Simulation summary

1. InNaRbKF6 in F-43m, no. 216: r²SCAN+D3(BJ) (remark: doubtful: the cell and its end members may not have kept one structure) enthalpy of mixing ΔH_mix from the Fm-3m end members Rb2NaInF6 and K2NaInF6 1.000 meV atom⁻¹